Simulation summary

Sc2AuAlC in No. 123 by DFT (r2SCAN) → unscreened plasma energy of free electrons 4.54 eV, lowest plasmon 14.02 eV, plasmonic quality −ε1/ε2 at 633 nm 0.09, sunlight absorbed by an opaque piece 44 %, daylight through a 10 nm film 36 %, width of hyperbolic range 0.00 eV